MoPt2-type WPt₂, neutral Pt monovacancy; r2SCAN with the RPA's correction; V_Pt formation energy (RPA-corrected) 2.77 eV